Simulation summary

PBEsol gives a thin (100)-oriented layer of ordered Mn2Ga0.5Al0.5 (about 8 Å thick ({110} on the underlying tetragonal axes)) (remark: doubtful) a magnetic moment of 0.01 μB per atom.
PBEsol predicts that a (001) slab of PtU in Cmcm (9.9 Å film) has a magnetic moment of 0.68 μB per atom.
HSE06 gives Ag2Au2CuNi4 in C2/m a magnetic moment of 0.43 μB per atom.
PBEsol predicts that EuGa2Zn2 in P4/nmm has a magnetic moment of 1.37 μB per atom.
PBEsol predicts that the (010) surface of CaMnF6 in C2/m (8.6 Å film) has a magnetic moment of 0.38 μB per atom.
SOGGA predicts that a (110) slab of NiPd2 in Immm (10.8 Å film) has a magnetic moment of 0.53 μB per atom.
SOGGA gives ordered Li2Mg0.5Cd0.5CoN2 in Pm (remark: not the ground state) a magnetic moment of 0.36 μB per atom.
HSE06 predicts that Fe4GaZn in C2/m has a magnetic moment of 1.72 μB per atom.
r2SCAN gives a (110) slab of Co2Ni2Pd in I4/mmm (5.4 Å film) a magnetic moment of 1.19 μB per atom.
N12 gives a (11-20) slab of CoCu2Ni in P3m1 (7.4 Å film) a magnetic moment of 0.51 μB per atom.
r2SCAN gives a thin (100)-oriented layer of LaOSn (about 10 Å thick (on the ordered crystal's own axes), with Gd for the outermost La) a magnetic moment of 0.93 μB per atom.
HSE03 predicts that Cu8V in I4/mmm (remark: not the ground state) has a magnetic moment of 0.33 μB per atom.